Computed values

Task: estimate the LAK on r2SCAN geometries result for a Ga atom (bonded to 4 O at 1.83 to 1.93 Å) in amorphous Ga-Zn-O with Ga:Zn = 1:2 (quenched structure 7, no defects) (remark: such values missed their lab check; a learned potential made the glass).
Answer: quadrupole coupling C_Q of ⁷¹Ga 11.6 MHz

Task: estimate the LAK on r2SCAN geometries result for a Ga atom (bonded to 4 O at 1.81 to 1.87 Å) in amorphous Ga-Zn-O with Ga:Zn = 5:1 (quenched structure 4, no defects) (remark: such values missed their lab check; a learned potential made the glass).
Answer: quadrupole coupling C_Q of ⁷¹Ga 13.0 MHz